Simulation summary

The recoil ejection of Ga from the surface of bare In0.5Ga0.5As(110) (kick 50° from the outward normal at a random open azimuth to the Ga atom, which has 3 Ga-As bonds to the surface and lies 0.84 Å below the highest atom, 1.46 nm² cell at 0 K, one trajectory after a recoil of 11.49 eV) was studied in r2SCAN molecular dynamics, where its peak retarding force on the recoiling gallium atom equals 1.57 eV/Å, its outward z-displacement of Ga at max. force equals 0.69 Å, its exit angle relative to the surface normal as the gallium breaks free equals 67 degrees, its lateral KE of the ejected Ga as it comes clear equals 4.85 eV, its substrate kinetic energy as the gallium atom escapes from the surface equals 0.30 eV and its largest displacement of any substrate atom when the gallium atom breaks free of the surface equals 0.70 Å.